Simulation summary

Calculations on the Hf-Rh-Ni-Sn compound HfRhNiSn (space group F-43m) with BLYP yield a N(E) within ~0.4 eV of E_F of 0.677 states/eV per atom.
Calculations on the Ca-Mg-Y compound Ca2Mg3Y (space group P4/mmm) with r2SCAN+SOC yield a N(E) within ~0.4 eV of E_F of 0.864 states/eV per atom.
Calculations on the strontium nickel copper silicide Sr2NiCu3Si2 (space group P3m1) with hybrid DFT (HSE06) yield a N(E) within ~0.4 eV of E_F of 0.315 states/eV per atom.
Calculations on the Ba-Ga compound Ba3Ga5 (space group P63/mmc) with hybrid DFT (HSE06) yield a N(E) within ~0.4 eV of E_F of 0.342 states/eV per atom.
With hybrid DFT (HSE06), we obtain for a neutral Pd vacancy (site 3 of 3) in Pd3NiSi4 (space group Pm) (32-atom cell) a N(E) within ~0.4 eV of E_F of 0.225 states/eV per atom.
With DFT (r2SCAN), we obtain for Y-site Lu in Sr-Y-Ir compound SrYIr4 (space group F-43m) (1 out of 4) a N(E) within ~0.4 eV of E_F of 0.725 states/eV per atom.
Calculations on neutral O at an interstitial site in Sr-Au-Zn compound Sr2Au6Zn3 (space group R-3c) (supercell size: 44 atoms) with hybrid DFT (HSE06) yield a N(E) within ~0.4 eV of E_F of 0.293 states/eV per atom.
Calculations on the yttrium nickel palladium phosphide Y2NiPd7P4 (space group C2) (mid pair) with DFT (r2SCAN) yield a N(E) within ~0.4 eV of E_F of 0.397 states/eV per atom and an E(pair) − E(isolated defects) of 0.097 eV.
Calculations on the Nb-V-Fe compound NbVFe2 (space group P4/mmm) with r2SCAN+rVV10 (remark: doubtful) yield a N(E) within ~0.4 eV of E_F of 0.809 states/eV per atom, a spin polarisation in the vicinity of the Fermi level of 17.36 % and a largest single-site spin moment (m_max) of 2.234 μ_B.
With AM05, we obtain for the Zr-Nb-V-Ir compound ZrNb2V3Ir2 (space group C2) a N(E) within ~0.4 eV of E_F of 0.862 states/eV per atom.
Calculations on As-site Si in nickel gallium arsenide Ni7GaAs2 (space group I4/mmm) (1 out of 10) with HSEsol yield a N(E) within ~0.4 eV of E_F of 0.265 states/eV per atom.
Calculations on Fe-site Co (site 1 of 2) in Yb-Fe compound YbFe2 (space group P63/mmc) (12.5% Co-doped) with DFT (r2SCAN) (remark: 4f moments left out) yield a N(E) within ~0.4 eV of E_F of 0.915 states/eV per atom, a spin polarisation in the vicinity of the Fermi level of -62.51 %, a total magnetization of the cell of 16.87 μ_B and a largest single-site spin moment (m_max) of 2.444 μ_B.
Calculations on a neutral Cu vacancy (site 3 of 4) in Cu-In-Sn compound Cu8In3Sn (space group P3m1) (supercell size: 36 atoms) with DFT (r2SCAN) yield a N(E) within ~0.4 eV of E_F of 0.263 states/eV per atom.
Calculations on a neutral Sn vacancy in La-Ni-Sn compound La6NiSn2 (space group P31m) (supercell size: 27 atoms) with hybrid DFT (HSE06) (remark: doubtful: the cells may differ in a second way, such as a distortion that only some of them made, so their differences needn't come from the stated change) yield a N(E) within ~0.4 eV of E_F of 0.852 states/eV per atom.
With hybrid DFT (HSE06), we obtain for a neutral Sn vacancy in Sr3PtIn3Sn2 (space group P31m) (27-atom cell) a N(E) within ~0.4 eV of E_F of 0.332 states/eV per atom.
With DFT-PBEsol, we obtain for the Ag-Au-Cu compound Ag2Au7Cu (space group Pm) a N(E) within ~0.4 eV of E_F of 0.275 states/eV per atom and an ω_max(Γ) of the simulation cell of 182.5 cm-1.
With LDA (VWN), we obtain for a neutral Zr vacancy in ordered Hf0.5Zr0.5Al2 (space group F-43m) (supercell size: 24 atoms) a N(E) within ~0.4 eV of E_F of 0.423 states/eV per atom.
Calculations on Sc-site Zr (site 2 of 2) in La-Y-Sc compound LaYSc6 (space group P-6m2) (16.7% Zr-doped) with DFT (LDA) yield a N(E) within ~0.4 eV of E_F of 1.658 states/eV per atom.
With r2SCAN+rVV10, we obtain for a neutral Zn vacancy (site 2 of 3) in strontium zinc silicide Sr4Zn3Si (space group Pmm2) (supercell size: 32 atoms) a N(E) within ~0.4 eV of E_F of 0.739 states/eV per atom.
Calculations on Ir-site Pd (site 3 of 3) in La-Sc-Ir-Ga compound La2ScIr4Ga3 (space group C222) (1 out of 12) with hybrid DFT (HSE06) yield a N(E) within ~0.4 eV of E_F of 0.416 states/eV per atom.
Calculations on a neutral Rh vacancy (next to 4 Ni and 8 Rh) in Rh-Ni compound Rh3Ni2 (space group I4/mmm) (supercell size: 25 atoms) with DFT-PBEsol (remark: doubtful: the cells may be in different spin or electronic states, so their differences needn't come from the stated change) yield a N(E) within ~0.4 eV of E_F of 1.736 states/eV per atom.
Calculations on Cu4La3P4O2 (space group I4/mmm) with hybrid DFT (HSE06) yield a N(E) within ~0.4 eV of E_F of 0.227 states/eV per atom.
Calculations on Pd2Au3In (space group Fddd) with hybrid DFT (HSE06) yield a N(E) within ~0.4 eV of E_F of 0.253 states/eV per atom.
With DFT (LDA), we obtain for the Ba-Pt-Zn compound BaPtZn (space group P63/mmc) a N(E) within ~0.4 eV of E_F of 0.439 states/eV per atom.